DFT results

* otherwise clean Si(001)-2×1 with a top layer of Ge, reaction CH2CH(CH3)2* → H* + CH2C(CH3)2(g) (β-hydride elimination; the group's β H atom goes to a surface Ge atom that is two bonds from its site) at the two atoms of one dimer (Ge-CH2CH(CH3)2 and Ge-H), 2.36 nm² cell: r2SCAN+rVV10 TS bond length of the new H-Ge bond 1.61 Å, saddle-point distance R(C···H) of the bond broken in the reaction 1.94 Å, transition-state Ge-C bond length, shorter of the two bonds broken 2.14 Å, interatomic Ge-C distance at the TS for the longer of two bonds that break 3.12 Å, lower bound for the imaginary frequency ν‡ at the saddle point 441 cm⁻¹
* hydroxylated rutile SnO2(110), with 4.7 terminal OH and 4.7 bridging OH per nm², C atom (in C2H6Ga; bonded to 3 H and Ga; one of 2 alike) of the adsorbed product of the step O-H* + GaMe3 → O-GaMe2* + CH4, coverage 0.78 per nm²: r2SCAN+rVV10 (remark: the product may have lower forms) C–H bond length 1.09 Å, C–Ga bond length 1.96 Å, height above the topmost non-hydrogen atom of the adsorbate-free surface 2.0 Å
* bare Co(0001), C atom (in C6H18N3Ti; bonded to 3 H and N; one of 6 alike) of the adsorbed product of the step Ti(NMe2)4 → Ti(NMe2)3* + NMe2*, coverage 1.19 per nm²: r2SCAN+rVV10 (remark: the product may have lower forms) min. C-H bond distance 1.09 Å, largest bond length d(C–H) 1.10 Å, C–N bond length 1.45 Å, height above the topmost non-hydrogen atom of the adsorbate-free surface 4.8 Å
* α-cristobalite SiO₂(101) with a single-silanol surface concentration of 4.9 × 10¹⁴ cm⁻², reaction O-W(NtBu)2(NMe2)* + N2H4 → O-W(NtBu)2(NHNH2)* + HNMe2 (co-reactant's ligand exchange; following O-H* + W(NtBu)2(NMe2)2 → O-W(NtBu)2(NMe2)* + HNMe2; the grafted W is bonded to one O of the surface), 1.63 nm² cell: transition-state theory on HSE06-D3(BJ)//r2SCAN+rVV10 (remark: r2SCAN+rVV10 missed its lab check on barriers; a higher saddle may lie on the way; a lower path may exist) common logarithm of the rate coefficient in s⁻¹ for reaction from the adsorbed state at T = 300 °C 3.0, common logarithm of the rate coefficient in s⁻¹ for reaction from the adsorbed state at T = 400 °C 4.5
* amorphous Ga-Zn oxide (Ga:Zn = 1:2), O atom (neighbours Zn at 1.89 Å (which has 4 O), Zn at 1.93 Å (4 O), Zn at 1.98 Å (4 O), Zn at 2.07 Å (4 O); 3.54 Å from the defect) at an O vacancy holding two H (charge 0; as two H on metals; the missing O was bonded to 1 Ga and 3 Zn; nearest metals Ga at 1.8 Å, Zn at 2.1 Å, Zn at 2.2 Å, Zn at 3.1 Å and Zn at 3.2 Å): r2SCAN meta-GGA (remark: such values missed their lab check; a learned potential made the glass; includes a lasting rearrangement of the glass) nuclear quadrupole coupling constant C_Q of ¹⁷O 1.89 MHz, ηQ 0.73
* surface reaction (CH₃)₂NNH₂(ad) → CH₃N(CH₂)NH₂(ad) + H(ad) on ethylbenzene-modified Ru(0001) (1.3 molecules nm⁻²), 1.59 nm² cell, PhEt: ethylbenzene: optB88-vdW//rev-vdW-DF2 (remark: the same calculation in rev-vdW-DF2 missed its lab check on clean surfaces' barriers; the clean surface's cell may differ in width) transition-state energy relative to that on the clean surface, both referenced to the gas phase 0.51 eV
* organosilicate glass (SiCOH) with one methyl group to three Si (modelled as Si30C10O55H30), reaction Si-CH3 + HBr → Si-Br + CH4 of one molecule with one Si-CH3 bond, at one 1.83 Å bond picked as typical, with the attacked Si bonded to 3 O and 1 C, and the leaving C to 3 H and 1 Si at angles of 109°, 111° and 112° to the bond: r2SCAN+rVV10 (remark: barely checked against measurements; the glass is a bond-switching model; probably about 0.2 eV too low, to judge by coupled cluster on molecules) barrier height ΔE‡ relative to the infinitely separated molecule and glass 1.71 eV, activation energy relative to the molecule's lowest-energy state next to the bond 1.91 eV
* reaction Zr(CH3)* + H* → Zr* + CH4* on Al-terminated D023-ZrAl3(110): optB88-vdW//rev-vdW-DF2 (remark: this method puts whole depositions too far uphill) reaction energy relative to isolated adsorbed species, without coadsorbate interactions 0.24 eV
* 4H-SiC, Cl_{C}-B_{C} pair, 4H polytype, charge +2, on the C site with 4 Si at 1.88 to 1.90 Å and the C site with 4 Si at 1.89 Å: r2SCAN meta-GGA q_Bader(Si) for one atom 1.4 Å from the defect center 2.47 e, average Bader charge of 2 Si atoms 2.5 Å from the defect center 2.58 e, average Bader charge of 2 Si atoms 2.7 Å from the defect center 2.71 e, q_Bader(Si) for one atom 3.3 Å from the defect center 2.57 e, average Bader charge of 2 C atoms 3.5 Å from the defect center -2.72 e, q_Bader(Si) for one atom 3.7 Å from the defect center 2.71 e
* monoclinic ZrO₂ (P21/c) alloyed with Sc and W at 6.25% and 3.12% of the metal sites, respectively, stress-free, one quasi-random Zr29Sc2WO64 cell: r2SCAN+rVV10 (remark: not checked against measurements) energy relative to the polar orthorhombic Pca2_1 phase -33.3 meV per formula unit
* amorphous Al₂O₃ film on amorphous InGaZnO₄, In atom (bonded to 4 O at 2.11 to 2.19 Å and 1 S at 2.57 Å; bonded to the added S; 0.8 Å into the amorphous Al2O3 from the interface) at an O vacancy with added S (charge +2; 1.6 Å into the amorphous InGaZnO4 from the interface) in a stack: HSE06 ΔSCF (remark: atoms' shifts narrowly missed their lab check; one small model of the interface) In 3d binding energy shift with respect to the same atom without the defect 0.58 eV
* wurtzite ZnO [P63mc], Si on Zn's site next to Sn on Zn's site, charge +2, Cs symmetry, local vibrational mode: the 2nd highest of 6: HSE06 at r2SCAN's lattice (remark: its lab check passed, but had no case like this) harm. freq. 865 cm⁻¹